First-principles data

compound & symmetry & theory & result \\
\hline
C15 YFe$_{2}$ & - & r²SCAN with spin-orbit coupling in second variation & orbital moment of the most magnetic atom in r2SCAN 0.038 μB \\
tetragonal (NO$_{2}$)Zr$_{2}$(PO$_{4}$)F$_{6}$ & #109 & DFT-r2SCAN & density 2.10 g/cm³; energy above competing phases 97 meV/atom; cohesive energy 5.34 eV/atom \\